Simulation summary

Crystal & Case & Functional & Remark & Result \\
\hline
chromium solute at the Σ5 (210)[001] coincidence-site-lattice symmetric tilt boundary in bcc molybdenum & substituting for Mo on the boundary plane, one solute atom per 0.89 nm² & DFT (r2SCAN) & this method missed its lab check & E_seg relative to a substitutional site in bulk Mo (negative if bound) -0.46 eV \\
Br segregated to the coincidence interface between Mo(001) and TiN(001) & areal solute density 1/0.79 nm⁻², commensurate 8:9 surface cells, θ = 45°, ε(TiN) = -0.7%, -0.7% & RPBE & not checked against measurements; an idealized interface, with no sites tried inside the TiN & segregation energy at the most stable site, relative to a substitutional site in bulk Mo (negative = favorable segregation) -2.57 eV \\
Mg at the coincidence interface of Mo(110) with Si-terminated 3C-SiC(111) & one solute atom per 0.84 nm², matched at 6:5 surface cells, rotated by 19.5°, SiC strained by 2.3% and 0.2% & DFT (r2SCAN) & not checked against measurements; an idealized interface, with no sites tried inside the SiC & segregation energy at the most stable site, relative to a substitutional site in bulk Mo (negative = favorable segregation) -0.69 eV \\
In at the coincidence interface of Mo(110) with β-Si3N4(0001) & substituting on the most open Mo site, one solute atom per 1.05 nm², matched at 15:2 surface cells, rotated by 19.5°, Si3N4 strained by 3.6% and 1.5% & DFT (r2SCAN) & not checked against measurements; an idealized interface, with no sites tried inside the Si3N4 & E_seg relative to a substitutional site in bulk Mo (negative if bound) -1.13 eV \\
Si dopant at the coincidence-site-lattice interface between Mo(110) and two stacked graphene sheets & one solute in every 1.12 nm², 16:22 surface cells coincident, 6.2° twist, graphene lattice strained by -0.1% and -2.6% & r2SCAN+rVV10 & not checked against measurements; an idealized interface, with no sites tried inside the graphene & segregation energy at the most stable site, relative to a substitutional site in bulk Mo (negative = favorable segregation) -1.11 eV \\